Simulation summary

Q: What does r2SCAN on r2SCAN+rVV10 geometries give for a C atom (in C9H17HfN2; bonded to 3 H and N; one of 4 alike) of the adsorbed product of the step O-H* + HfCp(NMe2)3 → O-Hf(C5H5)(NMe2)2* + HNMe2 on hydroxylated monoclinic HfO2 (-111) facet with 2.3 terminal OH and 2.3 μ-OH groups per nm² (surface coverage 0.76 nm⁻²) (remark: the product may have lower forms)?
A: The Bader charge of C (ground state) is 0.31 e, the Bader charge of C (with the core hole, counting its charge) is -0.80 e, the adsorbate's gain of Bader electrons with the core hole (which overstates the charge transfer) is 0.15 and the range of the initial-state C 1s shifts over the like atoms (highest less lowest) is 0.17 eV.

Task: estimate the r2SCAN on r2SCAN+rVV10 geometries result for a C atom (bonded to 2 H, O and C) of intact adsorbed EtOH on amorphous Al2O3 with a surface OH density of 7.2 nm⁻² (surface coverage 0.90 nm⁻²) (remark: one small patch, and a learned potential made the glass; the surface is metastable, as it has a lower form).
Answer: Bader charge of C (ground state) 0.42 e, Bader charge of C (with the core hole, counting its charge) -0.60 e and adsorbate's gain of Bader electrons with the core hole (which overstates the charge transfer) 0.11

Q: What does r2SCAN on r2SCAN+rVV10 geometries give for a C atom (bonded to 2 H and 2 C; 3.0 Å above the adsorbate-free surface's top heavy atom) of intact adsorbed BuSH on bare Si(100) p(2×2) surface with tilted dimers (surface coverage 0.85 nm⁻²)?
A: The Bader charge of C (ground state) is 0.07 e, the Bader charge of C (with the core hole, counting its charge) is -1.05 e and the adsorbate's gain of Bader electrons with the core hole (which overstates the charge transfer) is 0.20.

Q: What does r2SCAN on r2SCAN+rVV10 geometries give for a C atom (bonded to 2 H, C and Ru) of intact adsorbed RuCpEt(CO)2 on 0.5 ML O(3-fold hollow)/Mo(110)-(2×1) (surface coverage 0.89 nm⁻²)?
A: The Bader charge of C (ground state) is -0.13 e, the Bader charge of C (with the core hole, counting its charge) is -1.05 e and the adsorbate's gain of Bader electrons with the core hole (which overstates the charge transfer) is 0.71.